Calculated properties

Cu3SbSe4 in I-42m
functional: DFT-r2SCAN
D(E) averaged from about 0.4 eV below to about 0.4 eV above EF: 0.335 states/eV per atom

MnZnSnO4 in No. 74, Pb substitutional on Sn (Pb_Sn), 1 in every 4 substituted
functional: DFT (LDA)
D(E) averaged from about 0.4 eV below to about 0.4 eV above EF: 0.234 states/eV per atom

rutile vanadium dioxide in No. 136, Br substitutional on O (Br_O), 1 in every 16 substituted
functional: DFT-r2SCAN
D(E) averaged from about 0.4 eV below to about 0.4 eV above EF: 0.213 states/eV per atom
spin polarization ratio near the Fermi energy: 98.43 %
total spin moment per cell: 9 Bohr magnetons
maximum local spin moment: 1.107 Bohr magnetons

Pd2Te3 in No. 166
functional: DFT-HSE06
D(E) averaged from about 0.4 eV below to about 0.4 eV above EF: 0.469 states/eV per atom

Ti3FeAl3Si2 in No. 189, vanadium substitutional on Ti, doped with 5.56% vanadium
functional: DFT-r2SCAN
D(E) averaged from about 0.4 eV below to about 0.4 eV above EF: 0.706 states/eV per atom

YB2C2 in No. 127, neutral vacant B site (Va_B), 40-site supercell
functional: DFT-r2SCAN
D(E) averaged from about 0.4 eV below to about 0.4 eV above EF: 0.131 states/eV per atom

delafossite PtCoO2, Ni substitutional on Co (Ni_Co), doped with 25% nickel
functional: r²SCAN+rVV10
remark: doubtful
D(E) averaged from about 0.4 eV below to about 0.4 eV above EF: 0.266 states/eV per atom

TiCo6Al5 in No. 65, neutral Co on the Al site (Co_Al) (site 1 of 3), 36-site supercell
functional: DFT-HSE06
D(E) averaged from about 0.4 eV below to about 0.4 eV above EF: 0.304 states/eV per atom
spin polarization ratio near the Fermi energy: -2.23 %
total spin moment per cell: 13.78 Bohr magnetons
maximum local spin moment: 2.291 Bohr magnetons